Computed values

At the r²SCAN-D4//ωB97X-D3(BJ) level, the electron-impact fragmentation of MoF2Cl3 gas into the cation MoF2Cl2⁺ and the atomic anion Cl⁻ (remark: not checked against measurements) shows a thermochemical onset at 0 K of 7.85 eV.
At the B2GP-PLYP-D3(BJ)//ωB97X-D3(BJ) level, electron-induced heterolytic cleavage of gas-phase LuBr into the Lu cation and the Br anion (remark: not checked against measurements) shows a thermochemical onset at 0 K of 6.98 eV.